compound, symmetry, system, theory, remark, highest-frequency Γ mode without LO–TO splitting [1/cm]
cubic RuSe2, -, at p = 6 GPa, PET-OMAD-S (machine-learned potential), without LO-TO splitting, 292
WNb, Pm-3m, on the lattice of WMo, LDA, without LO-TO splitting, 262